{"formula": "GaAl2BSb4", "sg": "#6", "xc": "r2SCAN", "volume [Å³ per atom]": 26.2}
{"formula": "HfNb3CN2", "sg": "#44", "xc": "HSE06", "remark": "doubtful: it includes the strain energy of another functional's geometry", "formation energy [eV per atom]": -1.07}
{"formula": "Ba-Y-Pd compound BaY3Pd", "sg": "#221", "xc": "PBEsol", "formation energy [eV per atom]": -0.19}
{"formula": "C3GeSi10", "sg": "#160", "xc": "r2SCAN", "volume [Å³ per atom]": 16.0}
{"formula": "Hf-Ti-Au compound HfTiAu2", "sg": "#99", "case": "2.5 GPa", "xc": "PET-OMat-S (machine-learned potential)", "lowest optical phonon at the zone centre (negative if imaginary) [cm⁻¹]": 96.13}
{"formula": "SrO", "sg": "P63/mmc", "experimental value": "SrO (Fm-3m): band gap = 6.0 eV", "xc": "MN12-SX", "calculated band gap [eV]": 4.16}
{"formula": "Cu3Cd", "sg": "Pm-3m", "xc": "MS-B86bl", "density of states within about 0.2 eV of the Fermi level [states/eV per atom]": 0.285}
{"formula": "indium aluminum nitride InAl2N3", "sg": "#164", "xc": "PBEsol on HSE06 bands with spin–orbit coupling", "electron mobility at 300 K (mean over directions) [cm²/(V s)]": 464.7, "electron mobility at 300 K (in the basal plane) [cm²/(V s)]": 444.0, "electron mobility at 300 K (along c) [cm²/(V s)]": 506.0, "hole mobility at 300 K (mean over directions) [cm²/(V s)]": 47.24, "hole mobility at 300 K (in the basal plane) [cm²/(V s)]": 30.60, "hole mobility at 300 K (along c) [cm²/(V s)]": 80.52}